| compound | symmetry | system | method | remark | result |
|---|---|---|---|---|---|
| Ti2TaBi(110) slab | P4/mmm, #123 | 7.4 Å film | PBEsol | - | work function φ 4.21 eV |
| TaTe4 | C2/c, #15 | Lu_Ta center, 1 in 6 | HSE06 | doubtful: it includes the strain energy of another functional's geometry | ΔE_sub -2.20 eV |
| At2Br | C2 | - | r2SCAN+rVV10 | - | m_e* 0.65 m_0 |
| ordered SnS1.5Te0.5 | P3m1, #156 | Va_S× center (site 5 of 6), 48-atom cell, from the pure elements | r2SCAN+D3(BJ) | - | ΔE_f 2.03 eV |
| ZrTiSnS6 | - | Zr_Sn× center in a sheet, 36-atom cell | PBEsol | - | distance between the outermost atomic planes 2.907 Å; average outward displacement of the defect's nearest neighbors -0.022 Å; maximum host-atom displacement 0.083 Å |
| ZrCu2Ga(10-10) slab | P63/mmc, #194 | 7.2 Å film | r²SCAN | - | surface energy γ 2.17 J/m2 |
| ZrTa2SiC4 | P3m1, #156 | - | r2SCAN-L | - | DOS near E_F (about ±0.2 eV) 0.589 states/eV per atom |
| Ca2SnBiO6 | R3, #146 | H_i× center, 30-atom cell | AM05 | - | DOS near E_F (about ±0.4 eV) 0.084 states/eV per atom |
| Ba2Rh2Zn(11-20) slab | R-3m, #166 | 8.9 Å film | r²SCAN | - | DOS near E_F (about ±0.2 eV) 0.709 states/eV per atom |
| Y2CSe | P63/mmc, #194 | Va_C× center, 32-atom cell, from the pure elements | r²SCAN | - | ΔE_f 1.77 eV |
| YAgAl | P-62m, #189 | - | PBEsol | - | ΔE_f -0.46 eV per atom |
| ScTi2Fe3 | P4/mmm, #123 | Ta_Ti center, 1 in 8 | r²SCAN | - | ΔE_sub -0.16 eV |
| 1T-TaS2 | - | Sn_Ta center, 1 in 18 | HISS | doubtful: the cells may differ in a second way, such as a distortion that only some of them made, so their differences needn't come from the stated change | DOS near E_F (about ±0.4 eV) 0.324 states/eV per atom |
| ordered Sn0.8Ge0.2Se2 | C2/m, #12 | - | HSE06+D3 | - | unit cell dimension a 14.29 Å; b-axis length 3.769 Å; cell length c 14.47 Å; mass density 5.700 g/cm3; ⟨d_NN⟩ 2.645 Å; lattice parameter β (conventional cell) 91.58 degrees |
| Sc5CN4(001) slab | I4/m, #87 | 9.0 Å film | HSE06 | - | DOS near E_F (about ±0.2 eV) 0.375 states/eV per atom |
| TiIrPt(10-10) slab | P63/mmc, #194 | 11.3 Å film | HSE03+SOC | - | DOS near E_F (about ±0.2 eV) 0.479 states/eV per atom |
| Ir5Co9 | P3m1, #156 | - | AM05 | doubtful | DOS near E_F (about ±0.4 eV) 1.186 states/eV per atom; spin polarization near the Fermi level -8.64 %; largest on-site spin moment 1.667 μB |
| Ti6C3O2 | C2/m | - | PBEsol | - | DOS near E_F (about ±0.4 eV) 0.363 states/eV per atom |
| ZnSiO3 | R3m, #160 | N_O center (site 1 of 3), 8.33% N | WC | - | total spin magnetic moment of the cell 1 μB; largest on-site spin moment 0.279 μB |
| Ba3HfZr2P6 | C2/m, #12 | - | PBEsol | - | bulk elastic modulus 77 GPa |
| VMo4(0001) slab | R-3m, #166 | 17.9 Å film | PBEsol | - | surface energy γ 3.49 J/m2 |
| CaZrO3(010) slab | Cmcm, #63 | 15.5 Å film | HSE06 | - | surface energy γ 1.60 J/m2 |
| K2AgCoH6 | P-3m1, #164 | - | HSE12 | - | theoretical width of the largest electronic gap close to E_F 3.770 eV; theoretical E_LUMO − E_HOMO 3.770 eV |
| BaCuBi(110) slab | I41md, #109 | 8.3 Å film | PBEsol | - | electron affinity χ 3.25 eV |